* hydroxylated (1̄11) face of monoclinic-phase HfO₂ bearing 2.3 terminal and 2.3 bridging OH groups per square nanometer, N atom (bonded to 3 Si, and to Hf of the surface) of intact adsorbed trisilylamine, adsorbate coverage of 0.76 per nm²: HSE06 ΔSCF on r2SCAN+rVV10 geometries (remark: its lab check passed, but had no case like this) N 1s core-level binding energy (CLBE, from the surface's pre-adsorption vacuum level, aligned to one measured peak) 402.41 eV